DFT results

formula, system, theory, remark, result
"t-HfO2 (101) slab in vacuum (P42/nmc, 8 cation layers)", "indices defined for lattice constants 3.6, 3.6, 5.2 Å, nothing adsorbed", r2SCAN+rVV10, this method missed its lab check, "change from the bulk in the spacing between cation layers 1 and 2 (counted from the surface, mean of both faces) -1.9 %; change from the bulk in the spacing between cation layers 2 and 3 (counted from the surface, mean of both faces) -0.2 %; change from the bulk in the spacing between cation layers 3 and 4 (counted from the surface, mean of both faces) -0.2 %; change from the bulk in the spacing between cation layers 4 and 5 (counted from the surface, mean of both faces) -0.1 %"
a free-standing (011) film of 8 cation layers cut from polar orthorhombic (Pca21) ZrO2, "polar axis c, 1×2 cell, with 1 × (F⁻ added on the positive face and O replaced by F on the negative face) per 76 Å² cell", r2SCAN+rVV10, not checked against measurements; it may have no barrier to the lower form; only metastable, change from the bulk in the spacing between cation layers 1 and 2 (counted from the polarization's positive face) -18.6 %; change from the bulk in the spacing between cation layers 2 and 3 (counted from the polarization's positive face) 9.0 %; change from the bulk in the spacing between cation layers 3 and 4 (counted from the polarization's positive face) -1.3 %; change from the bulk in the spacing between cation layers 4 and 5 (counted from the polarization's positive face) 3.1 %; change from the bulk in the spacing between cation layers 5 and 6 (counted from the polarization's positive face) -2.3 %; change from the bulk in the spacing between cation layers 6 and 7 (counted from the polarization's positive face) 9.0 %
"freestanding (010)-oriented Hf0.5Zr0.5O2 thin film 7 cation layers thick, cut from the ferroelectric orthorhombic Pca2_1 phase", "polar axis along c, alternating Hf and Zr planes, clean surfaces", r2SCAN+rVV10, this method missed its lab check, change from the bulk in the spacing between cation layers 1 and 2 (counted from the face with the higher vacuum level) -1.1 %; change from the bulk in the spacing between cation layers 2 and 3 (counted from the face with the higher vacuum level) 8.3 %; change from the bulk in the spacing between cation layers 3 and 4 (counted from the face with the higher vacuum level) -0.4 %; change from the bulk in the spacing between cation layers 4 and 5 (counted from the face with the higher vacuum level) -0.2 %; change from the bulk in the spacing between cation layers 5 and 6 (counted from the face with the higher vacuum level) 0.4 %; change from the bulk in the spacing between cation layers 6 and 7 (counted from the face with the higher vacuum level) -3.1 %